{"compound": "bare C54-TiSi2(001) slab", "system": "(cyclopentadienyl)tris(dimethylamido)hafnium adsorbed, 1.57 nm² cell", "method": "r2SCAN+rVV10", "remark": "the adsorbed molecule has a nearly broken bond; the slab has a lower form", "shift in the slab cell's dipole moment caused by adsorption (positive end towards vacuum counted as positive) [e Å]": 0.40, "adsorption-induced work function change [eV]": -0.49, "ZPE correction to the adsorption energy [eV]": 0.03, "harmonic adsorption entropy at 250 °C and 1 bar [J/(mol K)]": -271}
{"compound": "bare W(110)", "system": "H2 adsorbed on a full inhibitor layer of benzaldehyde (bound by benzaldehyde → C7H5O* + ½ H2; 2.0 per nm²), 1.48 nm² cell", "method": "r2SCAN+rVV10", "shift in the slab cell's dipole moment caused by adsorption (positive end towards vacuum counted as positive) [e Å]": 0.03, "adsorption-induced work function change [eV]": -0.04, "ZPE correction to the adsorption energy [eV]": 0.05, "harmonic adsorption entropy at 250 °C and 1 bar [J/(mol K)]": -75}